First-principles data

According to r2SCAN + a Boltzmann-Landauer line model, a polycrystalline bcc Mo interconnect line with no liner (trench twice as deep as wide, 295 K, diffuse walls, grains as long as the conductor is wide) (remark: not checked against measurements; some of the line model's inputs missed their lab checks; the grain boundaries' resistance may not be converged) has a resistivity added by grain-boundary scattering (10 nm wide trench) of 9.31 μΩ cm and a resistivity added by grain-boundary scattering (20 nm wide trench) of 4.66 μΩ cm.